Calculated properties

rhombohedral GaBAs2 (R3m, rhombohedral), +3% (0001) biaxial strain
functional: GGA-PBEsol
lattice constant a: 3.801 Å
lattice constant c: 18.27 Å
density: 5.021 g/cm³
mean distance to the nearest neighbour: 2.200 Å
shortest distance from Ga to its first shell of neighbours: 2.390 Å
longest distance from Ga to its first shell of neighbours: 2.453 Å